{"compound": "C diffusion along the coincident-site Ru(0001)/TiN(111) heterointerface (N-terminated TiN)", "system": "16:13 heterointerface supercell, azimuthal angle 13.9°, misfit strain of 0.3% and 0.3% accommodated in TiN", "method": "r²SCAN", "remark": "this method missed its lab check; an idealized interface", "carbon interstitial migration energy in the [2-1-10] direction [eV]": 1.28, "carbon interstitial migration energy in the [01-10] direction [eV]": 1.28}